1. In$_{2}$Sb$_{2}$S$_{3}$Te$_{3}$ (Pm), two-dimensional structure, 1 layer: rev-vdW-DF2 density of states within about 0.2 eV of the Fermi level 0.301 states/eV per atom
2. HfZrTa2Sn2 (Fmm2): PET-OMat-S (machine-learned potential) shear modulus (Hill average) 41.67 GPa, Young's modulus (Hill average) 112.9 GPa, elastic constant C11 164.5 GPa, elastic constant C12 145.0 GPa, elastic constant C13 70.69 GPa, elastic constant C33 267.9 GPa
3. Al$_{2}$BP$_{2}$As (P3m1), selenium substitutional on phosphorus (next to 1 B), 1 in 18: rSCAN (remark: doubtful: it includes the strain energy of another functional's geometry) substitution energy 1.00 eV
4. Cu$_{4}$Au$_{3}$ (Fmmm): HSE calculated band gap 0.00 eV
5. Ta2O5 (Cmmm), Se substituting for O (site 3 of 3), 1 in 30: HSE substitution energy 4.82 eV
6. Tm, (001)-oriented film, about 8 Å thick, with Y for the outermost Tm: GGA-PBEsol largest spin moment on one atom 1.179 μB
7. RbK5AsBi (P-6m2): MACE-MPA-0 (machine-learned potential) formation energy -0.31 eV/atom
8. VCa$_{2}$O$_{3}$ (C2/m), zirconium substitutional on vanadium, 1 in 8: HSE lattice constant a 5.695 Å, lattice constant b 3.296 Å, lattice constant c 7.918 Å, mean distance from the doped site to its 6 nearest neighbours 2.286 Å, change in volume per atom 1.024 %
9. ZnCd$_{3}$S$_{3}$Te (R3m): HSE (remark: doubtful: it includes the strain energy of another functional's geometry) formation energy -0.69 eV/atom
10. GaZnMg$_{4}$, (110)-oriented film, about 12 Å thick, with In for the outermost Ga: HSE12 calculated band gap 0.00 eV
11. Mg2Cd3S5 (I-4m2): HSE lattice constant a 4.104 Å, lattice constant c 28.88 Å, density 3.729 g/cm³, mean distance to the nearest neighbour 2.491 Å, shortest distance between two atoms 2.456 Å
12. Al2BiSbO8 (Cmmm, No. 65), neutral antimony on the aluminum site (Sb_Al), simulation box of 24 atoms: r²SCAN+rVV10 (remark: doubtful) calculated widest gap near the Fermi level 0.771 eV